DFT results

compound & space group & functional & lattice constant a [Å] & lattice constant c [Å] & density [g/cm³] & mean distance to the nearest neighbour [Å] \\
\hline
Ni6InGaN & I-4m2 & r²SCAN & 5.244 & 7.412 & 8.972 & 2.043 \\